[HSE06] ThSiSe (I4/mmm), +3% shear strain between [110] and [001]: density of states within about 0.2 eV of the Fermi energy = 0.074 states/eV per atom, strain energy = 4.132 meV/atom, shear stress = 1.893 GPa